HfS (I41md) by r2SCAN => in-plane electron effective mass m*$_{ab}$ 0.29 m₀, electron effective mass m$_e$* along the c direction 0.52 m₀
Sc$_2$HfCu$_4$Ge$_4$ (Immm, No. 71) by r2SCAN => modulus of the hafnium nuclear quadrupole coupling e²Qq/h 532 MHz, position of the highest-frequency peak in the hafnium NQR spectrum 112 MHz, V$_{zz}$(Cu) -1.76 ×10²¹ V/m², EFG asymmetry parameter η at the Cu site 0.11, modulus of the copper nuclear quadrupole coupling e²Qq/h 9.37 MHz, position of the highest-frequency peak in the copper NQR spectrum 4.70 MHz
Y$_4$Pd$_3$Si (Pmm2, No. 25) by r2SCAN => shear modulus μ 26.9 GPa, modulus of elasticity in tension 73.3 GPa, Poisson's coefficient ν 0.36, ρ$_{calc}$ 6.48 g/cc, bulk modulus B 88.1 GPa, elastic anisotropy (universal index) 0.53
Mg$_2$Ag$_5$Ga (Pbam, No. 55) by r2SCAN => modulus of the gallium nuclear quadrupole coupling e²Qq/h 8.37 MHz, position of the highest-frequency peak in the gallium NQR spectrum 4.30 MHz